Simulation summary

compound, case, theory, remark, result
fcc-Rh(111)/bcc-Nb(110) (4 ML)/fcc-Rh(111) junction, "listed from the bottom up, matched at 11:9:11 surface cells, strained by up to 0.4%, each crystal's close-packed rows turned from the last one's by 5° then 5°, the two leads aligned", DFT (r2SCAN), this method missed its lab check; an idealized interface; it has moments that may be an artifact, interfacial adhesion energy between the Nb and the upper Rh 5.14 J/m²
the hcp Ru(0001) / L12 Zr3Al(111) junction, "listed from the bottom up, matched at 16:3 surface cells, strained by up to 0.4%, each crystal's close-packed rows turned from the last one's by 30°", DFT (r2SCAN), this method missed its lab check; an idealized interface, "W_adh, Zr3Al on Ru 4.34 J/m²"
the bcc Mo(110) / 9 atomic planes of O-terminated monoclinic MoO2(010) / bcc Mo(110) junction, "listed from the bottom up, matched at 12:3:12 surface cells, strained by up to 2.8%, each crystal's close-packed rows turned from the last one's by 12° then 12°", DFT (r2SCAN), this method missed its lab check; an idealized interface; a layer is distorted or partly rebuilt; a lower structure may exist, work of adhesion of the interface between the lower Mo and the MoO2 layer 3.12 J/m²
stack of bcc vanadium (110) topped by hcp ruthenium (0001), "listed from the bottom up, strained by up to 2.5%, close-packed rows parallel", RPBE, the same calculation in r2SCAN missed its lab check; an idealized interface, work of adhesion between lower V and upper Ru 4.95 J/m²